First-principles data

Calculations on Sc₂GaSbSeTe₅ [Pm, monoclinic] with PBE+SOC (remark: doubtful: it includes the strain energy of another functional's geometry) yield an alloy formation enthalpy from the Pm parent compounds GaSb₃SeTe₅ and GaSc₃SeTe₅ of -3.010 meV/atom.